Calculated properties

crystal, space group, system, functional, remark, result
HfNb2TiC4, C2/m, "(010) surface, 4.7 Å film", LDA, -, work function φ 4.2 eV
In₄As₃P, P4̄3m, "neutral O interstitial defect, 32-atom cell", HSE06, -, calculated max. energy gap near EF 0.613 eV; calculated HOMO-LUMO gap 0.613 eV
Hf2Zr3S10, C2/m, "sheet, 2 layers", r2SCAN, "doubtful: differences from other cells or methods may come from unequal k-meshes, smearings or other settings", hole effective mass (harmonic mean over directions) 0.281 m_e
Sn₃S₂Se₄, -, "Fe-on-Sn substitution (next to 3 S and 3 Se) in a sheet, 1 in 9", HSE06, -, ionization energy 6.6 eV
Hf2Zr2CN3, P-3m1, -, MACE-MPA-0 (machine-learned potential), -, enthalpy of formation -1.5 eV per atom
AgCdSb₃, I4mm, "2D sheet, 1 layer", LDA, doubtful, work function φ 4.9 eV
ZnTiSb₂, R3m, "2D sheet, 2 layers", PBE+D3(BJ), -, cleavage energy Ecl 0.6 J m-2
Co₂Ni₂Cu, R3̄m, -, EAM (force field), -, V/N 11 A^3/atom
Cd₅HgTe₆, P3m1, "neutral Te-on-Cd antisite defect (site 5 of 5), 36-atom cell", LDA, -, calculated max. energy gap near EF 0.223 eV; calculated HOMO-LUMO gap 0.223 eV
Ge₂Sb₂Se₂S₃, Cm, -, PBEsol, doubtful: it includes the strain energy of another functional's geometry, enthalpy of formation -0.2 eV per atom
Ru₃Ga, I4/mmm, -, LDA, doubtful: it includes the strain energy of another functional's geometry, enthalpy of formation 0.0 eV per atom
BiSbSe₂Te, P2/m, -, PET-MAD-S 1.6+D3(BJ) (machine-learned potential), -, enthalpy of formation -0.3 eV per atom
Hf₂Zr₂NbN₅, R3m, "neutral missing N atom (next to 3 Nb and 3 Zr), 40-atom cell, from the pure elements", MACE-MPA-0 (machine-learned potential), -, ΔEf 1.8 eV
Ti2Ni2GeSi, Pmn21, "(100) surface, 7.3 Å film", PBEsol, -, electronic DOS in a window of about ±0.2 eV centered on the Fermi energy 1.032 states/eV per atom
Li₄Ge₂Se₅S, P1, -, PBE, -, "E_mix (ref. Li₂GeS₃ and Li₂GeSe₃, both Cc) 10.95 meV atom⁻¹"
cubic Laves phase HfZn₂, -, "neutral Zn-on-Hf antisite defect, 24-atom cell", PBE, -, electronic DOS in a window of about ±0.4 eV centered on the Fermi energy 0.710 states/eV per atom